r2SCAN on a learned potential's paths run on Mg3Al2 (P4_132), Mg vacancy migration, path: the easiest finished: migration barrier = 0.42 eV
HSE06 run on GaAs (F-43m), interstitial P (P_i) diffusion, zinc-blende, 1+ charge state finished: migration barrier (in all three dimensions) = 0.72 eV